## Zr5AgIn3 (P63/mcm)
r2SCAN meta-GGA results
formation energy per atom: -0.3 eV per atom

## orthorhombic GaN7Sc7 (Cmcm)
r2SCAN meta-GGA results
formation energy per atom: -2.0 eV per atom

## rhombohedral CuN3Zr2 (R-3m)
r2SCAN meta-GGA results
formation energy per atom: -1.4 eV per atom

## tetragonal Co8IrPt23 (P4/mmm)
r2SCAN meta-GGA results
formation energy per atom: -0.1 eV per atom

## hexagonal Be3ReSiW (P6_3mc)
r2SCAN meta-GGA results
formation energy per atom: -0.3 eV per atom

## orthorhombic Al2Cu3Sr (Cmmm)
r2SCAN meta-GGA results
formation energy per atom: -0.2 eV per atom

## orthorhombic F7GaOZn3 (Imm2)
HSE06 hybrid DFT results
formation energy per atom: -2.4 eV per atom

## Gd16Cu15BO48 (C2/m)
r2SCAN meta-GGA results
formation energy per atom: -2.2 eV per atom

## trigonal Bi4Sb2Te3 (P-3m1)
r2SCAN+D4 results
formation energy per atom: -0.2 eV per atom

## tetragonal Bi2Hf (I4/mmm)
r2SCAN+rVV10 results
formation energy per atom: -0.1 eV per atom

## cubic HfN8Ti7 (Fm-3m)
r2SCAN meta-GGA results
formation energy per atom: -1.9 eV per atom

## In25Se24 (C2/m)
r2SCAN+rVV10 results
formation energy per atom: -0.6 eV per atom